{"compound": "TaVN2", "space_group": "P-6, hexagonal", "system": "at p = 3 GPa", "method": "PBE", "DOS near EF (about ±0.4 eV) [states/eV per atom]": 0.241}
{"compound": "Hf5NbC6", "space_group": "C2/m, monoclinic", "system": "+2% biaxial (001) strain at constant perpendicular cell length", "method": "PBEsol", "DOS near EF (about ±0.4 eV) [states/eV per atom]": 0.194}
{"compound": "W3MoGe2Si6", "space_group": "C2/m", "method": "PBEsol", "DOS near EF (about ±0.4 eV) [states/eV per atom]": 0.155}
{"compound": "GeFe2O4", "space_group": "Fd-3m, cubic", "system": "nonmagnetic calculation", "method": "r²SCAN+rVV10", "remark": "doubtful", "DOS near EF (about ±0.4 eV) [states/eV per atom]": 0.517}